Calculated properties

| Formula | Space group | Case | Method | Density of states within about 0.4 eV of the Fermi energy [states/eV per atom] |
|---|---|---|---|---|
| YAg6Al4 | P-6m2 | Cd substituting for Ag (11-fold site), 1 in 18 | DFT-HSE06 | 0.260 |